Computed values

According to ωB97M-V//ωB97X-D3(BJ), the gas-phase dissociation BH(OMe)⁻ → BH + OCH3⁻ (remark: not checked against measurements) has a D(0 K) of 3.69 eV. At the ωB97M-V//ωB97X-D3(BJ) level, the gas-phase dissociation Zn(NHMe)2⁻ → Zn(NHMe) + NHMe⁻ (remark: not checked against measurements; the ion is at best metastable) shows a D(0 K) of 2.64 eV. According to ωB97M-V//ωB97X-D3(BJ), the gas-phase dissociation GeMe(OMe)⁻ → Ge(OMe) + CH3⁻ (remark: not checked against measurements) has a D(0 K) of 3.07 eV. According to ωB97M-V//ωB97X-D3(BJ), the gas-phase dissociation GeHBr3⁻ → GeHBr2⁻ + Br (remark: not checked against measurements) has a D(0 K) of 1.77 eV. At the ωB97M-V//ωB97X-D3(BJ) level, the gas-phase dissociation HfCl4(NMe3)⁺ (in loosely held pieces) → HfCl4 + NMe3⁺ (remark: not checked against measurements) shows a D(0 K) of 0.30 eV. At the ωB97M-V//ωB97X-D3(BJ) level, the fragmentation of gaseous InClI$_{2}$⁺ to InI$_{2}$⁺ and a neutral Cl atom (remark: not checked against measurements) shows a D(0 K) of 1.50 eV. According to ωB97M-V//ωB97X-D3(BJ), Br atom loss from gas-phase PtBr$_{4}$⁻ to give PtBr$_{3}$⁻ (remark: not checked against measurements) has a D(0 K) of 2.09 eV. According to ωB97M-V//ωB97X-D3(BJ), the gas-phase dissociation BHMe⁺ → BMe⁺ + H (remark: not checked against measurements) has a D(0 K) of 5.00 eV. According to ωB97M-V//ωB97X-D3(BJ), the gas-phase dissociation SiH3(iPr)⁺ → SiH3⁺ + iPr (remark: not checked against measurements) has a D(0 K) of 2.16 eV. According to ωB97M-V//ωB97X-D3(BJ), the gas-phase dissociation SiHMe2Cl⁺ → SiHMe2⁺ + Cl (remark: not checked against measurements) has a D(0 K) of 1.51 eV. At the ωB97M-V//ωB97X-D3(BJ) level, the gas-phase dissociation MoCl3(NEtMe)⁺ → MoCl2(NEtMe) + Cl⁺ (remark: not checked against measurements) shows a D(0 K) of 8.78 eV. At the ωB97M-V//ωB97X-D3(BJ) level, the gas-phase dissociation Se(OEt)⁺ → Se + OEt⁺ (rearranged) (remark: not checked against measurements) shows a D(0 K) of 0.06 eV. According to ωB97M-V//ωB97X-D3(BJ), the fragmentation of gas-phase C$_{2}$F$_{3}$Br⁺ to CF$_{2}$⁺ and neutral CFBr (parent molecule: bromotrifluoroethylene) (remark: not checked against measurements) has a D(0 K) of 5.50 eV. According to ωB97M-V//ωB97X-D3(BJ), ZnCl$_{2}$(CO)⁻(g) → ZnCl(CO)(g) + Cl⁻(g) (remark: not checked against measurements; a ligand is only loosely held, with no true bond) has a D(0 K) of 2.23 eV. At the ωB97M-V//ωB97X-D3(BJ) level, the gas-phase dissociation Nb(NtBu)(OH)⁻ → Nb(OH)⁻ + NtBu (remark: not checked against measurements; a ground state's spin is unsure) shows a D(0 K) of 5.35 eV. At the ωB97M-V//ωB97X-D3(BJ) level, the gas-phase dissociation ZnCl(dmp)⁻ → ZnCl + dmp⁻ (dmp: 3-dimethylaminopropyl) (remark: not checked against measurements; the ion is at best metastable; a dipole-bound anion wouldn't show in this basis) shows a D(0 K) of 3.32 eV. According to ωB97M-V//ωB97X-D3(BJ), the gas-phase dissociation Cu(OEt)⁺ → Cu⁺ + OEt (remark: not checked against measurements; a structure keeps a stray imaginary mode) has a D(0 K) of 2.05 eV. At the ωB97M-V//ωB97X-D3(BJ) level, the gas-phase dissociation Hf(MeCp)(NMe2)⁻ → Hf(MeCp) + NMe2⁻ (remark: not checked against measurements) shows a D(0 K) of 3.65 eV. At the ωB97M-V//ωB97X-D3(BJ) level, the fragmentation of gas-phase RuI(CO)$_{3}$⁺ to CO⁺ and neutral RuI(CO)$_{2}$ (remark: not checked against measurements) shows a D(0 K) of 7.56 eV. At the ωB97M-V//ωB97X-D3(BJ) level, loss of a neutral Pd atom from gaseous PdO⁺ to give O⁺ (remark: not checked against measurements) shows a D(0 K) of 7.04 eV. At the ωB97M-V//ωB97X-D3(BJ) level, the gas-phase dissociation TiCl(NMe2)2⁻ → TiCl(NMe2)⁻ + NMe2 (remark: not checked against measurements; a ground state's spin is unsure) shows a D(0 K) of 3.30 eV. At the ωB97M-V//ωB97X-D3(BJ) level, the neutral loss of S from rearranged gaseous MoOS$_{2}$⁺ yielding the fragment ion MoOS⁺ (remark: not checked against measurements; unsure, as CCSD(T) disagrees; spin-contaminated) shows a D(0 K) of 4.19 eV. At the ωB97M-V//ωB97X-D3(BJ) level, SiCl$_{3}$(O$_{2}$CH)⁻(g) → SiCl$_{2}$(O$_{2}$CH)(g) + Cl⁻(g) (remark: not checked against measurements) shows a D(0 K) of 1.99 eV. According to ωB97M-V//ωB97X-D3(BJ), the gas-phase dissociation Mo(allyl)(CO)2⁻ → Mo(allyl)(CO)⁻ + CO (remark: not checked against measurements; a ground state's spin is unsure) has a D(0 K) of 2.51 eV.